First-principles data

RPBE//r²SCAN+rVV10 predicts that bis(1-dimethylamino-2-propoxo)nickel adsorbed on Ru(0001) (clean surface) (1.57 nm² supercell) (remark: not checked against measurements; the adsorbed molecule has a nearly broken bond) has a molecular adsorption energy (negative if bound) of 0.21 eV.
rev-vdW-DF2//r²SCAN+rVV10 predicts that HfCl4 adsorbed on a full inhibitor layer of (tert-butyl)(dimethylamino)dimethylsilane (bound by SiMe2(tBu)(NMe2) → SiC8H20N* + ½ H2; 2.0 per nm²) on W(110) (clean surface) (1.48 nm² supercell) (remark: not checked against measurements; it binds more strongly between the inhibitors) has a molecular adsorption energy (negative if bound) of -0.45 eV.
r²SCAN+rVV10 gives tetrakis(dimethylamido)hafnium adsorbed on a full inhibitor layer of (dimethylamino)dimethyl(octyl)silane (bound by SiMe2(nOct)(NMe2) + H* → SiC10H23* + C2H7N; 2.8 per nm²), less one molecule per cell, on amorphous SiO2 surface with an OH density of 4.1 nm⁻² (1.45 nm² supercell) (remark: not checked against measurements; a better pose may have been missed; one patch of a glass that a learned potential made; the reference layer relaxed to a lower form; the slab has a lower form) a molecular adsorption energy (negative if bound) of -0.87 eV.
rev-vdW-DF2//r²SCAN+rVV10 gives MoCl5 adsorbed on a full inhibitor layer of benzoic acid (bound by PhCOOH → C7H5O2* + ½ H2; 2.0 per nm²) on Mo(110) (clean surface) (1.54 nm² supercell) (remark: not checked against measurements) a molecular adsorption energy (negative if bound) of -1.95 eV.
r²SCAN+rVV10 gives tetrakis(tert-butoxo)hafnium adsorbed on (-111) facet of monoclinic HfO2 bearing 2.3 terminal and 6.9 bridging chlorine atoms per square nanometer (1.31 nm² supercell) (remark: not checked against measurements; includes the strain of a crowded layer) a molecular adsorption energy (negative if bound) of -0.97 eV.
r²SCAN+rVV10 gives HfCl4 adsorbed on a full inhibitor layer of butanethiol (bound by BuSH → C4H9S* + ½ H2; 5.9 per nm²) on Cu(100) (clean surface) (1.01 nm² supercell) (remark: not checked against measurements) a molecular adsorption energy (negative if bound) of -0.34 eV.
HSE06-D3(BJ)//r²SCAN+rVV10 gives MoCl5 adsorbed on a full inhibitor layer of acetic acid (bound by AcOH + OH* → C2H3O2* + H2O; 4.1 per nm²) on amorphous MoO3 with 4.1 OH per nm² (a model of molybdenum's native oxide) (1.46 nm² cell) (remark: not checked against measurements; a structure isn't fully relaxed; one patch of a glass that a learned potential made; the reference layer relaxed to a lower form) a molecular adsorption energy (negative if bound) of -0.94 eV.
rev-vdW-DF2//r²SCAN+rVV10 gives tricarbonyl(trimethylenemethane)ruthenium adsorbed on a full inhibitor layer of benzaldehyde (bound by benzaldehyde → benzaldehyde*; 2.2 per nm²) on bare (100) face of TiN (1.78 nm² supercell) (remark: not checked against measurements; its electronic state is in doubt) a molecular adsorption energy (negative if bound) of -0.27 eV.